{"formula": "Ag2AuF3", "sg": "C2/m", "xc": "DFT (r2SCAN)", "remark": "has imaginary modes", "largest imaginary phonon frequency [cm^-1]": -71}
{"formula": "Cu2HgSnTe2S2", "sg": "Fmm2", "xc": "r²SCAN with spin–orbit coupling", "remark": "The undoped crystal's own electrons and holes change the coefficient by 10 μV/K or more up to 10²⁰ per cm³ at 300 K, up to 10²⁰ at 600 K and up to 10²¹ at 900 K, and the second set's often at heavier doping and lower temperature too. Those values, of which some even have their sign reversed, hang on the overlap, and on giving electrons and holes the same relaxation time. r2SCAN can close a real gap. HSE06 gives these bands a gap of 0.23 eV", "S_undoped(300 K) with DOS scattering [μV/K]": -66, "S_undoped(600 K) with DOS scattering [μV/K]": -74, "S_undoped(900 K) with DOS scattering [μV/K]": -69}
{"formula": "Mg30MnFeO32", "sg": "#47", "case": "for T = 300 K", "xc": "r²SCAN+U", "ω at 50% κ_ph accumulation (100 nm grains) [cm^-1]": 156, "ω at 90% κ_ph accumulation (100 nm grains) [cm^-1]": 385}
{"formula": "Tb2FeC4", "sg": "#72", "xc": "DFT (r2SCAN)", "vib. free energy (50 K) [meV atom⁻¹]": 78, "vib. free energy (100 K) [meV atom⁻¹]": 76, "vib. free energy (200 K) [meV atom⁻¹]": 67, "vib. free energy (298 K) [meV atom⁻¹]": 50, "vib. free energy (600 K) [meV atom⁻¹]": -35, "vib. free energy (1000 K) [meV atom⁻¹]": -202}
{"formula": "chromium(III) tetraphosphate", "sg": "#14", "case": "for T = 600 K", "xc": "r²SCAN+U", "a-axis lattice thermal conductivity of a single 100 nm grain [W m-1 K-1]": 1.6, "b-axis κ_ph within one 100 nm crystallite [W m-1 K-1]": 1.8, "lattice contribution to the thermal conductivity along c within one grain of size 100 nm [W m-1 K-1]": 1.7}
{"formula": "FeAsSe", "sg": "P21/c", "xc": "DFT (r2SCAN)", "mass-specific isochoric heat capacity at 298 K [J g⁻¹ K⁻¹]": 0.321}
{"formula": "Ba3Mo2O9", "sg": "#167", "xc": "DFT (r2SCAN)", "vib. free energy (50 K) [meV atom⁻¹]": 59, "vib. free energy (100 K) [meV atom⁻¹]": 56, "vib. free energy (200 K) [meV atom⁻¹]": 41, "vib. free energy (298 K) [meV atom⁻¹]": 19, "vib. free energy (600 K) [meV atom⁻¹]": -87, "vib. free energy (1000 K) [meV atom⁻¹]": -283}
{"formula": "Ba2ZrVO6", "sg": "I4/mmm", "xc": "r²SCAN+U and HSE06", "ε_inf": 4.96, "phonon contribution to the static permittivity": 73.7, "index of refraction": 2.23, "optical anisotropy Δn": 0.063, "below-bandgap Fresnel reflectance": 0.145, "α_e [Å³ per formula unit]": 18.4}
{"formula": "α-sodium metaaluminate", "sg": "#166", "case": "for T = 600 K", "xc": "DFT (r2SCAN)", "a-axis lattice thermal conductivity [W m-1 K-1]": 13, "phonon thermal conductivity along b [W m-1 K-1]": 13, "lattice part of the thermal conductivity along c [W m-1 K-1]": 6.0}
{"formula": "pyrite-type osmium(IV) sulfide", "sg": "#205", "case": "holes in the valence band", "xc": "HSE06 with spin–orbit coupling", "S (300 K, doping 1e+18 cm⁻³) [μV/K]": 677, "S (300 K, doping 1e+19 cm⁻³) [μV/K]": 479, "S (300 K, doping 1e+20 cm⁻³) [μV/K]": 284, "S (300 K, doping 1e+21 cm⁻³) [μV/K]": 118}
{"formula": "VSe4", "sg": "#15", "xc": "r²SCAN+rVV10 and HSE06", "static dielectric constant κ": 8.2}
{"formula": "samarium orthotantalate", "sg": "#13", "xc": "DFT (r2SCAN)", "heat of formation [eV per atom]": -3.54}
{"formula": "Ba3Zr2TiO9", "sg": "#164", "case": "for T = 600 K", "xc": "DFT (r2SCAN)", "ω at 50% κ_ph accumulation (100 nm grains) [cm^-1]": 144, "ω at 90% κ_ph accumulation (100 nm grains) [cm^-1]": 284}
{"formula": "LaY2In3Te6", "sg": "#12", "case": "holes in the valence band", "xc": "r²SCAN with spin–orbit coupling", "remark": "The undoped crystal's own electrons and holes change the coefficient by 10 μV/K or more up to 10¹⁸ per cm³ at 300 K, up to 10¹⁹ at 600 K and up to 10¹⁹ at 900 K, and the second set's often at heavier doping and lower temperature too. Those values hang on the gap, and on giving electrons and holes the same relaxation time. r2SCAN usually makes a gap too narrow. HSE06 gives these bands a gap of 0.28 eV", "maximum power factor per unit relaxation time (PF/τ) at 300 K [×10¹⁰ W/(m K² s)]": 1.7, "maximum power factor per unit relaxation time (PF/τ) at 600 K [×10¹⁰ W/(m K² s)]": 4.4, "maximum power factor per unit relaxation time (PF/τ) at 900 K [×10¹⁰ W/(m K² s)]": 7.7}
{"formula": "ordered MgSe0.5S0.5", "sg": "#115", "case": "holes in the valence band", "xc": "r²SCAN with spin–orbit coupling", "maximum power factor per unit relaxation time (PF/τ) at 300 K [×10¹⁰ W/(m K² s)]": 32, "maximum power factor per unit relaxation time (PF/τ) at 600 K [×10¹⁰ W/(m K² s)]": 63, "maximum power factor per unit relaxation time (PF/τ) at 900 K [×10¹⁰ W/(m K² s)]": 79}
{"formula": "CuAlSeS", "sg": "Cc", "case": "holes", "xc": "HSE06 with spin–orbit coupling", "maximum power factor per unit relaxation time (PF/τ) at 300 K [×10¹⁰ W/(m K² s)]": 12, "maximum power factor per unit relaxation time (PF/τ) at 600 K [×10¹⁰ W/(m K² s)]": 38, "maximum power factor per unit relaxation time (PF/τ) at 900 K [×10¹⁰ W/(m K² s)]": 59}